rock-salt scandium monosulfide / r2SCAN / crystallographic density D$_{x}$: 3.61 g/cc / decomposition energy ΔE$_{d}$ (compound minus competing phases): 15 meV per atom / N(E$_{F}$): 0.51 per eV per atom; vs experiment: density 3.66 g/cm³ (x-ray)
cubic Cu$_{3}$Ni$_{4}$ScO$_{12}$ (Im-3) / r2SCAN+DMFT at 600 K / percentage of magnetic-ion-derived states at the poorer edge of the DMFT gap E$_{g}$, reported as 0 if E$_{g}$ is zero or set by a wide band: 0.00 %
K2NaH2IO6·4H2O (P-1), (001) surface / r2SCAN / IP: 5.60 eV
rhombohedral calcium nitride chloride (Ca$_{2}$NCl) (R-3m) / diffusion Monte Carlo on cohesion (with LDA's fixed nodes) / cohesive energy E$_{coh}$ from diffusion quantum Monte Carlo: 4.25 eV/atom